DFT results

Q: What does DFT-r2SCAN give for diffusion of the pair of substitutional O and a vacancy on N sites along the Σ3 (111)[1-10] symmetric tilt grain boundary in rock-salt TiN (remark: not checked against measurements)?
A: The [1-10] migration barrier is 3.09 eV, the [11-2] migration barrier is 3.09 eV, the lowest activation energy for migration along the boundary minus that in the bulk is -0.32 eV and the migration barrier in the easiest direction minus the bulk's, plus the segregation energy is -0.54 eV.

Q: What does DFT-r2SCAN give for SiC [F-43m] (fully relaxed (111)[11-2] shear deformation)?
A: The strain normal to the shear plane at 21% shear strain is -0.1 %, the strain normal to the shear plane at 24.5% shear strain is -0.2 %, the strain normal to the shear plane at 28% shear strain is -0.3 %, the strain normal to the shear plane at 31.5% shear strain is -0.5 %, the strain normal to the shear plane at 35% shear strain is -0.6 % and the strain normal to the shear plane at 38.5% shear strain is -0.7 %.